free-standing (110) slab of nonpolar orthorhombic (Pbcn) ZrO2 with 2 cation layers, hkl relative to a 5.0 Å × 5.6 Å × 5.2 Å cell, unpassivated, symmetry enforced by r²SCAN+rVV10 (remark: not checked against measurements; the Pbcn crystal isn't quite a minimum; keeps its phase only while its symmetry is held) -> surface energy σ (mean of both faces) 1.63 J m⁻², relative energy ΔE referenced to monoclinic P21/c bulk 1135.3 meV per cation, excess energy over the most stable geometry identified for the same slab 47 meV per cation, absolute difference in E_vac between the top and bottom surfaces 0.00 eV
gaseous Au(NH3)⁻, singlet, in loosely held pieces, anion of: amminegold by ωB97X-D3(BJ) -> Au-N internuclear distance 3.607 Å
the gas-phase dissociative ionization e⁻ + ReOF4 → ReF4 + O⁺ + 2 e⁻ by B2GP-PLYP-D3(BJ)//ωB97X-D3(BJ) (remark: not checked against measurements) -> thermochemical threshold at 0 K 20.16 eV
bare a-InGaZnO4, N atom (bonded to 2 C and Si, and to Zn of the surface; one of 2 alike) of intact adsorbed SiMe2(NMe2)2, surface coverage 0.86 nm⁻² by HSE06 ΔSCF on r²SCAN+rVV10 geometries (remark: its lab check passed, but had no case like this; one small patch, and a learned potential made the glass) -> BE(N 1s) relative to E_vac of the surface prior to adsorption (single-line experimental calibration) 405.92 eV
gas-phase ion-pair formation e⁻ + Ta(allyl)Cl4 → Ta(allyl)Cl3⁺ + Cl⁻ + e⁻ by r²SCAN-D4//ωB97X-D3(BJ) (remark: not checked against measurements) -> thermochemical threshold at 0 K 6.74 eV
W(110) (clean surface), reaction IiPr → C9H15N2* + H* (by C-H scission; IiPr = 1,3-diisopropylimidazol-2-ylidene), lateral cell area: 1.13 nm² by optB88-vdW//r²SCAN+rVV10 (remark: not checked against measurements) -> E(adsorbed products) − E(separated reactants) -3.73 eV
tetragonal Zr2Zn (#139) by rev-vdW-DF2 (remark: not checked against measurements; has imaginary modes) -> harmonic ΔG of formation at 200 °C -0.181 eV per atom, harmonic ΔG of formation at 300 °C -0.180 eV per atom, harmonic ΔG of formation at 400 °C -0.180 eV per atom
wurtzite AlN (P63mc), interstitial Al, charge 0, spin 1/2, about Cs symmetry, nucleus: N with 4 Al at 1.87 to 1.89 Å, 1.89 Å from the atom with the most spin by DFT-HSE06 -> ¹⁴N HFC principal value A_ii (lowest in magnitude) 23.1 MHz, ¹⁴N A-tensor eigenvalue of intermediate magnitude 23.4 MHz, ¹⁴N HFC tensor principal value of greatest magnitude 29.0 MHz, core contribution to A_iso(¹⁴N) -1.40 MHz
h-BN-like ZnO with 25% Be substitution on the cation sublattice, layers constrained to be planar, relaxed lattice parameters and positions (zero stress), one Zn36Be12O48 SQS, no configurational averaging by HSE06 on r²SCAN+rVV10 geometries (remark: this method missed its lab check) -> theoretical E_g (counting any defect levels) 3.36 eV
amorphous multicomponent oxide with In, Ga and Zn cations in a mole ratio of 1:2:1, random atom, defect-free by LAK ΔSCF on r²SCAN geometries (remark: not checked against measurements; a learned potential made the glass) -> mean O 1s binding energy of the 3 sites bound to 1 In, 2 Ga and 1 Zn minus that of all O atoms in the defect-free film 0.55 eV, mean O 1s binding energy of the 3 sites bound to 1 In, 1 Ga and 1 Zn minus that of all O atoms in the defect-free film -0.18 eV, mean Zn 2p binding energy of 8 sites minus that of all Zn atoms in the defect-free film -0.06 eV, lowest Zn 2p core-level shift among 8 sites, relative to the mean Zn 2p binding energy of the defect-free film -0.42 eV, highest of 8 site-resolved zinc 2p binding-energy shifts, with the zinc mean in the defect-free film taken as zero 0.22 eV, dispersion (1 s.d.) of zinc 2p core-level shifts among 8 sites 0.22 eV
wurtzite GaN (#186), Ga antisite on the N site (Ga(N)), net spin moment: 1 μB for charge +3, 2 μB for charge +2, metastable defect configuration for charge +2 by HSE06 + one-dimensional multiphonon theory (remark: one charge is never the lowest (negative U); one vibration describes it poorly; from an extrapolated curve; other routes probably dominate; depends on where the coupling is taken; such values missed their lab check badly, and real capture can be far faster) -> direct NMP electron capture cross section, 300 K, charge state +3 7.3e-20 cm², direct NMP electron capture cross section, 150 K, charge state +3 4.7e-20 cm², direct NMP electron capture cross section, 450 K, charge state +3 1.3e-19 cm², nonradiative electron capture coefficient at 300 K, direct multiphonon emission, for a center initially in charge state +3 1.9e-12 cm³/s, activation energy of the electron capture cross-section near 300 K, charge state +3 0.03 eV
bare Ru(0001) versus amorphous SiO2 with 4.1 OH per nm², initial uptake of bis(ethylcyclopentadienyl)ruthenium after the inhibitor acetic acid (100 Pa; a full layer wherever it stays), precursor at 10 Pa by transition-state theory on rev-vdW-DF2//r²SCAN+rVV10 (no better than guessing on published processes) (remark: this method missed its lab check on sticking probabilities; first steps on ideal surfaces, not a film's selectivity; one patch of a glass that a learned potential made; the slab has a lower form; this approach missed its lab check on selectivity; uptake on Ru(0001) is rough) -> lg of the substrate-to-substrate uptake rate ratio, Ru(0001) divided by SiO2, T = 150 °C -10.6